We ran DFT (r2SCAN) on cubic Mg₆Si₂N (Fm-3m, cubic) and found that its Drude plasma energy is 3.4 eV, its r.m.s. band velocity at the Fermi level is 0.45 ×10⁶ m/s, its logarithmic average phonon frequency ω_log is 22 meV, its ħω̄_2 is 27 meV, its λ⟨ω²⟩ is 330 meV² and its phonon energy at 50% of the integrated e-ph coupling strength λ is 24 meV. When Nd3Ga (Pm-3m) is calculated with DFT (r2SCAN), the Drude plasma energy is 4.1 eV, the r.m.s. band velocity at the Fermi level is 0.37 ×10⁶ m/s, the logarithmic average phonon frequency ω_log is 6.8 meV, the ħω̄_2 is 8.2 meV, the λ⟨ω²⟩ is 130 meV² and the phonon energy at 50% of the integrated e-ph coupling strength λ is 6.6 meV. We ran DFT (r2SCAN) on tetragonal CaGaN (P4/nmm, tetragonal) and found that its Drude plasma energy is 4.2 eV, its r.m.s. band velocity at the Fermi level is 0.88 ×10⁶ m/s, its logarithmic average phonon frequency ω_log is 16 meV, its ħω̄_2 is 27 meV, its λ⟨ω²⟩ is 210 meV² and its phonon energy at 50% of the integrated e-ph coupling strength λ is 13 meV. When cubic HfNb₁₅ (Pm-3m, cubic) is calculated with DFT (r2SCAN), the Drude plasma energy is 7.5 eV, the r.m.s. band velocity at the Fermi level is 0.52 ×10⁶ m/s, the logarithmic average phonon frequency ω_log is 9.9 meV, the ħω̄_2 is 14 meV, the λ⟨ω²⟩ is 380 meV² and the phonon energy at 50% of the integrated e-ph coupling strength λ is 13 meV. When hexagonal Zr₅Sb₃As (P6₃/mcm, hexagonal) is calculated with DFT (r2SCAN), the Drude plasma energy is 3.2 eV, the r.m.s. band velocity at the Fermi level is 0.35 ×10⁶ m/s, the density of states at the Fermi level for both spins is 0.71 per eV per atom, the λ_e-ph is 0.75, the λ_tr is 0.76 and the λ_tr-weighted median phonon energy is 15 meV. When B19 MoPt is calculated with PBEsol + spin-orbit coupling, the Drude plasma energy is 4.9 eV, the r.m.s. band velocity at the Fermi level is 0.39 ×10⁶ m/s, the density of states at the Fermi level for both spins is 0.90 per eV per atom, the λ_e-ph is 0.49, the λ_tr is 0.53 and the λ_tr-weighted median phonon energy is 21 meV. When orthorhombic NiRu₃Al₄ (Pmmm, orthorhombic) is calculated with DFT (r2SCAN), the ħω_p,a is 5.3 eV, the b-axis plasma energy is 5.8 eV and the c-axis plasma frequency is 5.0 eV. We ran DFT (r2SCAN) on cubic La₄Pd₁₂Cu (Im-3m, cubic) and found that its Drude plasma energy is 3.7 eV, its r.m.s. band velocity at the Fermi level is 0.71 ×10⁶ m/s, its density of states at the Fermi level for both spins is 0.19 per eV per atom, its λ_e-ph is 0.12, its λ_tr is 0.13 and its λ_tr-weighted median phonon energy is 9.5 meV. We ran DFT (r2SCAN) on Mo2NiB2 (Immm) and found that its Drude plasma energy is 3.4 eV, its r.m.s. band velocity at the Fermi level is 0.37 ×10⁶ m/s, its logarithmic average phonon frequency ω_log is 30 meV, its ħω̄_2 is 38 meV, its λ⟨ω²⟩ is 360 meV² and its phonon energy at 50% of the integrated e-ph coupling strength λ is 27 meV. When tetragonal Pd₅InAs (P4/mmm, tetragonal) is calculated with DFT (r2SCAN), the Drude plasma energy is 3.3 eV, the r.m.s. band velocity at the Fermi level is 0.67 ×10⁶ m/s, the density of states at the Fermi level for both spins is 0.15 per eV per atom, the λ_e-ph is 0.11, the λ_tr is 0.12 and the λ_tr-weighted median phonon energy is 13 meV. When tetragonal BaPtGe₃ (I4mm, tetragonal) is calculated with DFT (r2SCAN), the Drude plasma energy is 4.7 eV, the r.m.s. band velocity at the Fermi level is 0.78 ×10⁶ m/s, the density of states at the Fermi level for both spins is 0.30 per eV per atom, the λ_e-ph is 0.40, the λ_tr is 0.39 and the λ_tr-weighted median phonon energy is 16 meV. We ran DFT (r2SCAN) on Ca2RhAgN (P4/mmm) and found that its ħω_p,a is 2.7 eV and its c-axis plasma frequency is 7.1 eV. When tetragonal Pt₅AlP (P4/mmm, tetragonal) is calculated with DFT (r2SCAN), the Drude plasma energy is 3.0 eV, the r.m.s. band velocity at the Fermi level is 0.65 ×10⁶ m/s, the logarithmic average phonon frequency ω_log is 10 meV, the ħω̄_2 is 18 meV, the λ⟨ω²⟩ is 47 meV² and the phonon energy at 50% of the integrated e-ph coupling strength λ is 9.4 meV. We ran DFT (r2SCAN) on WAlB (Cmcm) and found that its ħω_p,a is 4.5 eV, its b-axis plasma energy is 2.2 eV and its c-axis plasma frequency is 3.4 eV. When tetragonal SrHg₂In₂ (I4/mmm, tetragonal) is calculated with DFT (r2SCAN), the ħω_p,a is 6.1 eV and the c-axis plasma frequency is 5.2 eV. We ran DFT (r2SCAN) on B2 ScIr (Pm-3m, cubic) and found that its Drude plasma energy is 3.5 eV, its r.m.s. band velocity at the Fermi level is 0.69 ×10⁶ m/s, its logarithmic average phonon frequency ω_log is 14 meV, its ħω̄_2 is 24 meV, its λ⟨ω²⟩ is 21 meV² and its phonon energy at 50% of the integrated e-ph coupling strength λ is 15 meV. We ran DFT (r2SCAN) on rhombohedral Zr₅CN₄ (R-3m, rhombohedral) and found that its Drude plasma energy is 7.1 eV, its r.m.s. band velocity at the Fermi level is 0.90 ×10⁶ m/s, its logarithmic average phonon frequency ω_log is 31 meV, its ħω̄_2 is 40 meV, its λ⟨ω²⟩ is 1200 meV² and its phonon energy at 50% of the integrated e-ph coupling strength λ is 26 meV. When rhombohedral Pt₂Te₃ (R-3m, rhombohedral) is calculated with DFT (r2SCAN), the Drude plasma energy is 3.2 eV, the r.m.s. band velocity at the Fermi level is 0.60 ×10⁶ m/s, the logarithmic average phonon frequency ω_log is 10 meV, the ħω̄_2 is 13 meV, the λ⟨ω²⟩ is 45 meV² and the phonon energy at 50% of the integrated e-ph coupling strength λ is 11 meV. When Nb2VC2 (C2/m) is calculated with DFT (r2SCAN), the Drude plasma energy is 3.8 eV, the r.m.s. band velocity at the Fermi level is 0.42 ×10⁶ m/s, the density of states at the Fermi level for both spins is 0.40 per eV per atom, the λ_e-ph is 0.37, the λ_tr is 0.38 and the λ_tr-weighted median phonon energy is 26 meV. We ran DFT (r2SCAN) on orthorhombic TaMo₃ (Immm, orthorhombic) and found that its ħω_p,a is 7.3 eV, its b-axis plasma energy is 7.5 eV and its c-axis plasma frequency is 6.7 eV. We ran DFT (r2SCAN) on tetragonal Pt₅PbSi (P4/mmm, tetragonal) and found that its Drude plasma energy is 2.9 eV, its r.m.s. band velocity at the Fermi level is 0.57 ×10⁶ m/s, its density of states at the Fermi level for both spins is 0.16 per eV per atom, its λ_e-ph is 0.17, its λ_tr is 0.16 and its λ_tr-weighted median phonon energy is 9.0 meV. When tetragonal SrPdSn₃ (I4mm, tetragonal) is calculated with DFT (r2SCAN), the ħω_p,a is 5.0 eV and the c-axis plasma frequency is 3.9 eV. When Sr2ZnSn3 (P63/mmc) is calculated with PBEsol + spin-orbit coupling, the Drude plasma energy is 1.5 eV, the r.m.s. band velocity at the Fermi level is 0.43 ×10⁶ m/s, the logarithmic average phonon frequency ω_log is 8.6 meV, the ħω̄_2 is 11 meV, the λ⟨ω²⟩ is 22 meV² and the phonon energy at 50% of the integrated e-ph coupling strength λ is 8.5 meV. When Cu3Au-type ZrPt₃ is calculated with PBEsol + spin-orbit coupling, the Drude plasma energy is 2.2 eV, the r.m.s. band velocity at the Fermi level is 0.50 ×10⁶ m/s, the density of states at the Fermi level for both spins is 0.12 per eV per atom, the λ_e-ph is 0.06, the λ_tr is 0.05 and the λ_tr-weighted median phonon energy is 15 meV.